Simulation summary

* TiTa5Ge3 in R3: PBEsol density of states within about 0.4 eV of the Fermi energy 0.554 states/eV per atom, highest zone-center phonon frequency of the computed cell 278.9 cm^-1
* YH6Cu3O6Cl3 in P-3m1, Se substituting for Cl (14-fold site), 1 in 6: PBEsol (remark: not the ground state) total spin moment per cell 5 μ_B, largest local magnetic moment (spin contribution) 0.579 μ_B
* FeCoNi₂ in P3̄m1, (112̄0)-oriented surface, 6.2 Å thick: optB88-vdW (remark: doubtful: it includes the strain energy of another functional's geometry) surface energy γ 2.75 J/m²
* Fe₃Te₄ in R3̄, S_Te (3-fold site), 1-in-16 replacement: PBEsol density of states within about 0.4 eV of the Fermi energy 0.744 states/eV per atom, spin polarization around the Fermi energy 23.85 %, total spin moment per cell 16.33 μ_B, largest local magnetic moment (spin contribution) 1.653 μ_B
* SrCaIr₄In₄ in Cmmm: PET-OMAD-S (machine-learned potential) bulk modulus K 107 GPa
* Ca₂ScMoO₆ in C2/m, N_O (4-fold site), doped with 8.33% nitrogen: PBEsol lattice constant a 9.451 Å, b 5.596 Å, length of lattice vector c 5.543 Å, mean distance between the dopant and its 2 nearest neighbours 1.987 Å, ΔV_atom/V_atom 0.442 %
* Nb₂Co₅Ir in I4/mmm: PBEsol mean atomic volume 12.2 Å³ per atom
* Hf₁₀Ga₆C in P3̄1m, neutral Gaᵢ, relative to the pure elements, supercell of 34 atoms: PBEsol energy of formation 0.57 eV